DFT results

Formula, Case, Theory, Remark, Shortest Ga–X distance (X = any atom) [angstrom]
Ga_i in amorphous Ga2O3, "total cell charge +3, mean over cells of the lowest-energy site", r²SCAN, this method missed its lab check; a learned potential made the glass, 1.84